{"compound": "selenium", "space_group": "C2/m", "method": "PBE+D4", "total-energy difference E − E_P3121 [meV per atom]": 98.38}
{"compound": "rutile TiO2", "space_group": "P42/mnm", "method": "SevenNet-l3i5 (machine-learned potential)", "total-energy difference E − E_P3121 [meV per atom]": -8.47}
{"compound": "fluorite-type silicon dioxide", "method": "GGA-PBEsol", "total-energy difference E − E_P3121 [meV per atom]": 1120}
{"compound": "t-tellurium", "method": "PBE+D3", "total-energy difference E − E_P3121 [meV per atom]": 0.00}